Rh (Fm-3m), brittle cleavage along a (111) sheet of Cu solutes occupying Rh lattice sites, 4.0 Cu per nm² or 1 per 4 primitive cells of the plane, neutral cell, cut between atomic planes 2.19 Å apart; r²SCAN (remark: not checked against measurements; r2SCAN probably overstates the clean faces' magnetism); ideal work of separation to form two relaxed surfaces: 4.36 J m⁻²
MgO (Fm-3m), Li on Mg's site next to a vacancy of O, charge +1; r²SCAN (remark: such values missed their lab check, which had only other elements; the frozen core may make Mg's shifts 10 to 20% too large); initial-state contribution to the Mg 2p XPS binding-energy shift from the pristine crystal, averaged over 4 atoms 2.6 Å from the defect centre: 0.68 eV; initial-state chemical shift of the magnesium 2p binding energy for one atom 3.5 Å from the centre of the defect, referenced to the perfect lattice: 0.76 eV; initial-state contribution to the Mg 2p XPS binding-energy shift from the pristine crystal, averaged over 4 atoms 3.7 Å from the defect centre: 0.23 eV
SiHCl3 on Si-terminated tetragonal WSi2(112) with 12.9 preadsorbed O atoms per nm², 1.24 nm² cell; rev-vdW-DF2 (remark: this method missed its lab check on clean surfaces; the surface itself rearranges; may include a further rebuilding of the surface); E_ad (negative = bound): -0.51 eV; adsorption energy difference from the bare surface (positive if weaker): -0.11 eV
gaseous InMe3(NMe3), name: trimethyl(trimethylamine)indium; G0W0@ωB97X-D3(BJ)//ωB97X-D3(BJ); binding energy of the occupied level numbered 1 from the HOMO, degenerate sets counted once: 8.6 eV
splitting of adsorbed Ta(CH3O)2(NH3) into adsorbed Ta(CH3O)2(NH2) and one hydrogen adatom on the nitrogen-terminated (10-11) plane of epsilon-phase TaN; rev-vdW-DF2 (remark: this method missed its lab check); activation energy from the adsorbed reactant: 0.63 eV
amorphous In-Ga-Zn oxide (In:Ga:Zn = 10:1:1), O atom (neighbours In at 2.00 Å (which has 5 O), In at 2.09 Å (5 O), In at 2.12 Å (6 O)), defect-free, quenched sample 7; r²SCAN (remark: not checked against measurements; a learned potential made the glass); initial-state contribution to the O 1s binding energy shift from the average over O atoms in the defect-free film: -0.23 eV
AlHF2(ads) → AlHF(ads) + F(ads) on Al-terminated Ni2Al3(10-11); rev-vdW-DF2; Al-F bond length in the transition state (breaking bond): 3.30 Å; magnitude of the imaginary vibrational wavenumber at the saddle point, slab kept rigid: 60 cm⁻¹; q_ads(TS), net Bader charge: -1.59 e; ZPE difference between transition state and initial state: -0.03 eV
the reaction CO2* → CO* + O* on Al/Co-terminated CoAl(110) precovered with 6.6 CO per nm², 0.91 nm² cell; RPBE//rev-vdW-DF2 (remark: not checked against measurements; the layer rearranges into a higher form than its reference, and a lower one may exist); reaction energy relative to isolated adsorbed species, without coadsorbate interactions: -1.49 eV